DFT results

Compound  Space group  Method  Result  experimental value
TiTaWN3  P3m1  r2SCAN  lattice constant a 2.894 Å; lattice constant c 8.494 Å  -
W  Im-3m  r2SCAN  lattice constant a 3.168 Å  a = 3.17 Å (bcc, 298 K)